compound  symmetry  method  energy of formation [eV/atom]
BaSr8Mo3O18  P1  r²SCAN  -2.9